Calculated properties

Zn diffusion in fcc Al (bulk); PBEsol (remark: the same calculation in r2SCAN missed its lab check); E_m of the Zn–vacancy complex on Al sites 0.56 eV